Calculations on Sr9La6Al6Re2Tc2O35 [C2/m] with r2SCAN meta-GGA yield a formation energy of -3.10 eV per atom.
Calculations on MgCoS2 (magnesium cobalt sulfide) [Pna2_1] with r²SCAN+rVV10 yield a formation energy of -1.02 eV per atom.